DFT results

Task: estimate the r2SCAN+U result for nickel manganese rhodium oxide (Ni2MnRhO6) (R3).
Answer: magnetisation 0.72 T and spin polarisation at Fermi level 100 %

Task: estimate the r2SCAN result for Eu7Au3 intermetallic (P63mc).
Answer: magnetisation 1.84 T and spin polarisation at Fermi level 64 %

Q: What does r2SCAN give for gadolinium iron silicide (GdFeSi) (P4/nmm)?
A: The magnetisation is 1.14 T and the spin polarisation at Fermi level is 0.0 %.
As measured, it has a saturation moment per atom of 2.37 μB (PbFCl type).

Task: estimate the r2SCAN result for thallium plutonium sulfide (TlPu2S6) (Immm).
Answer: magnetisation 0.47 T and spin polarisation at Fermi level 100 %

Q: What does r2SCAN give for niobium ruthenium boride (Nb2RuB2) (Immm)?
A: The magnetisation is 0.045 T and the spin polarisation at Fermi level is 6 %.

Q: What does r2SCAN give for rhodium platinum boride (Rh3PtB) (C2/m)?
A: The magnetisation is 0.40 T and the spin polarisation at Fermi level is -24 %.

Q: What does r2SCAN+U give for cesium gallium chromium fluoride (CsGaCrF6) (Imma)?
A: The magnetisation is 0.33 T.

Task: estimate the r2SCAN+rVV10 result for C28H46Ni (P-1).
Answer: magnetisation 0.039 T

Task: estimate the r2SCAN+U result for sodium lead uranium bromide (Na2PbUBr8) (P2/m).
Answer: magnetisation 0.056 T

Q: What does r2SCAN give for Co3Ir intermetallic (P63/mmc)?
A: The magnetisation is 1.60 T and the spin polarisation at Fermi level is -59 %.

Q: What does r2SCAN+U give for sodium calcium molybdenum fluoride (NaCa2MoF8) (Cmmm)?
A: The magnetisation is 0.19 T.

Q: What does r2SCAN+rVV10 give for sodium barium plutonium chloride (Na2BaPuCl8) (P2/m)?
A: The magnetisation is 0.15 T.

Q: What does r2SCAN+U give for Cu2AsO4 (I41/amd)?
A: The magnetisation is 0.15 T and the spin polarisation at Fermi level is -100 %.

Q: What does r2SCAN+U give for strontium cobalt platinum oxide (Sr3CoPtO6) (C2/c)?
A: The magnetisation is 0.23 T.

Task: estimate the r2SCAN+U result for cesium strontium neptunium chloride (CsSrNpCl6) (P-31c).
Answer: magnetisation 0.13 T

Task: estimate the r2SCAN+rVV10 result for CuNpCl5 (C2/c).
Answer: magnetisation 0.18 T